DFT results

compound; space group; lab value; method; result
tetragonal ScHf2TaC4; P4/mmm; -; r²SCAN; "calculated density 10.82 g/cm^3; formation energy with respect to competing phases 74 meV per atom; cohesive energy Ec 7.78 eV/atom; Fermi-level density of states 0.17 per eV per atom"
hexagonal Dy2O3; -; Dy2O3 (bcc, Ia-3): density = 8.15 g/cm³; r²SCAN; calculated density 9.22 g/cm^3